| Compound | Symmetry | Case | Functional | Remark | Result |
|---|---|---|---|---|---|
| W3B2 | P4/mbm | (101) surface, 9.7 Å film | DFT-r2SCAN | - | electronic DOS in a window of about ±0.2 eV centered on the Fermi energy 0.526 states/eV per atom |
| CdZn4SSe4 | I-4m2, no. 119 | - | DFT-HSE06 | - | cell parameter a 4.044 Å; c lattice constant 28.80 Å; theoretical density 5.090 g/cm3; mean NN distance 2.460 Å; closest atom–atom distance 2.390 Å |
| Ag-Al compound Ag3Al4 | R3, no. 146 | neutral Al(i) center, 28-atom cell, Al-rich | vdW-DF2 | doubtful: it includes the strain energy of another functional's geometry | energy of formation 3.63 eV |
| plutonium(III) chloride | P63/m, no. 176 | (0001) facet, 4.2 Å film | LDA+U | - | maximum atom-resolved spin moment 4.712 μB |
| Cd4OF6 | P42/nmc, no. 137 | neutral V(Cd) center, 44-atom cell | DFT-r2SCAN | - | net magnetic moment of the simulation cell (spin only) 2 μB; maximum atom-resolved spin moment 0.902 μB |
| Mo-Ni compound MoNi5 | F-43m, no. 216 | - | WC | - | electronic DOS in a window of about ±0.4 eV centered on the Fermi energy 1.005 states/eV per atom |
| Ca-La-Ir compound Ca2LaIr | Pnma, no. 62 | (001) facet, 9.8 Å film | SCAN+rVV10 | - | vacuum work function 2.79 eV |
| LaPdSi (lanthanum palladium silicide) | P213, no. 198 | - | r2SCAN+SOC | - | formation energy -0.98 eV/atom |
| LuCu6O8 (lutetium copper oxide) | Fm-3m, no. 225 | Ag(Cu) center, 16.7% Ag | r2SCAN-L | - | electronic DOS in a window of about ±0.4 eV centered on the Fermi energy 0.453 states/eV per atom |
| L12 Pt3Al | - | - | DFT-r2SCAN | - | electronic DOS in a window of about ±0.4 eV centered on the Fermi energy 0.569 states/eV per atom |
| Bi2SSe2 | Pnma, no. 62 | (010) facet, 8.1 Å film | vdW-DF2 | - | EA 4.33 eV |
| pyrite-type SnN2 | - | - | DFT-HSE06 | - | calculated band gap 2.38 eV |